Simulation summary

Task: estimate the GGA-PBEsol result for PdCo (space group R-3m, No. 166) (remark: not the ground state).
Answer: formation energy 0.16 eV per atom

Q: What does r2SCAN meta-GGA give for Sr2ZrHfO6 (space group Amm2, No. 38) (at 6 GPa)?
A: The theoretical smallest direct gap is 4.287 eV.